Ba6N3Br2Cl (No. 164) was studied in r2SCAN+rVV10, where its computed E_gap equals 1.20 eV.

Within r2SCAN, a (100) slab of Zn4NiZr (No. 51) (spin-unpolarized) is found to have a vacuum work function of 4.20 eV.

half-Heusler CoMnSb (No. 216) was studied in r2SCAN, where its G equals 61 GPa and its Young's modulus equals 153 GPa.

Within r2SCAN, Li2In(HPO4)(PO4) (P21) is found to have a bulk modulus B of 93 GPa.

MnTl2SiTe4 (No. 121) was studied in r2SCAN+rVV10, where its maximum local magnetic moment equals 4.38 μB, its net magnetization equals 0.00 T and its energy gain of the FM state over the most stable alternative spin configuration equals -18 meV per magnetic atom.

Within r2SCAN, Ti3Se4 (P63/m) is found to have a crystallographic density D_x of 5.00 g/cc, an energy relative to competing phases of -31 meV/atom, an atomisation energy per atom of 4.82 eV atom⁻¹ and a N(E_F) of 0.38 per eV per atom.

Within r2SCAN, a (111) slab of MnAgF6 (No. 2) is found to have a γ_surf of 0.39 J/m2.

Within r2SCAN+rVV10, ThBiTe (No. 129) is found to have a bulk modulus B of 73 GPa.

Within r2SCAN, V4SiC2 (No. 63) is found to have a volume of 10.8 A^3/atom.

ZnMg2Te3 (No. 9) was studied in G₀W₀@r2SCAN, before the exciton, where its computed fundamental gap from G0W0 without electron–hole interaction equals 3.53 eV.

Within r2SCAN, Ti2CaSrO6 (No. 63) is found to have a crystallographic density D_x of 4.59 g/cc, an energy relative to competing phases of 15 meV/atom and an atomisation energy per atom of 6.46 eV atom⁻¹.

A (001) slab of Fe5ZrSi3 (No. 123) was studied in r2SCAN, where its vacuum work function equals 3.51 eV.

The (100) surface of CaNiC2 (Amm2) (no spin) was studied in r2SCAN, where its γ_surf equals 1.38 J/m2.

A (10-12) slab of Sr3BO3P (No. 194) was studied in r2SCAN (remark: may be polar), where its γ_surf equals 1.35 J/m2.

Within r2SCAN, OsNb2B2 (No. 128) is found to have a crystallographic density D_x of 11.06 g/cc, an energy relative to competing phases of 24 meV/atom, an atomisation energy per atom of 7.34 eV atom⁻¹ and a N(E_F) of 0.45 per eV per atom.

Zr3ON (No. 148) was studied in r2SCAN, where its G equals 111 GPa and its Young's modulus equals 281 GPa.